| Compound | Case | Theory | Remark | Result |
|---|---|---|---|---|
| Si dangling bond (backed by three N) with P in place of the Si near the interface of Si3N4 on the polar faces of GaN | a-Si3N4/GaN(000-1) N-face, interface 2, 1.0 Å into the a-Si3N4 | r2SCAN meta-GGA | one site in one model; one charge is only metastable; the glass itself may hold the carrier; the same calculation in HSE06 missed its lab check | ε(0/-1) − E_VBM, GaN 2.52 eV |
| interstitial H near the interface of Al2O3 on GaN(0001) | 2.0 Å into the amorphous Al2O3 from interface 2, the N face, (000-1), of GaN against Al2O3, bonded to 1 O at charge +1, bonded to 2 Al at charge -1 | HSE06 hybrid DFT | one site in one model; one charge is only metastable; this method missed its lab check | ε(+1/0) − E_VBM, GaN 4.17 eV; depth of the (+1/0) level below the GaN conduction band minimum -0.96 eV; trap energy ET − EV for the +1/0 transition, with respect to the a-Al2O3 valence band 5.40 eV; EC − Et (+1/0, a-Al2O3) 0.04 eV |
| threefold-coordinated N with a dangling bond (bonded to three Ga) near SiO2/GaN interfaces on polar GaN faces | distance from interface 2 1.1 Å, within GaN, (000-1) N-face in contact with SiO2 | TASK | one site in one model; the same calculation in HSE06 failed its lab check on Si and SiC | ε(0/-1) − E_VBM, GaN 1.30 eV |